{"formula": "amorphous InGaZnO4 with a low mass density of 5.24 g cm⁻³", "case": "Zn atom (bonded to 4 O; 3.09 Å from the defect) at an O vacancy holding one H (charge -1; as H on metal; the missing O was bonded to 2 Ga and 1 Zn; nearest metals Ga at 1.8 Å, Zn at 2.0 Å, Ga at 2.8 Å, Zn at 3.1 Å and Zn at 3.6 Å)", "xc": "r²SCAN", "remark": "not checked against measurements; a learned potential made the glass; it may ionize in a larger cell; metals trap two of the electrons, and in HSE06 such forms are almost never as stable as charge +1; without the cell's charged background, about 0.2 eV higher per unit of positive charge; with the core hole its sign may differ", "Zn 1s XPS binding energy shift (initial-state approximation) referenced to the mean of all Zn sites in the defect-free film [eV]": 0.20, "initial-state Zn 1s core-level shift (CLS) from the same atom's binding energy in the pristine structure [eV]": 0.02}